Q: What does transition-state theory on rev-vdW-DF2//r²SCAN+rVV10 give for (1-ethyl-1,4-cyclohexadiene)(ethylbenzene)ruthenium adsorbed on a full inhibitor layer of butylphosphonic acid (bound by BuPO3H2 + OH* → PC4H10O3* + H2O; 3.4 per nm²), less one molecule per cell, on amorphous SiO2 with 4.1 OH per 100 Å² of surface (supercell area 1.45 nm², p_gas = 10 Pa) (remark: not checked against measurements; one patch of a glass that a learned potential made; the slab has a lower form; with estimated vibrations)?
A: The log10(equilibrium coverage) of the molecularly adsorbed species at 250 °C, as a fraction of sites and with reactions neglected is -7.5.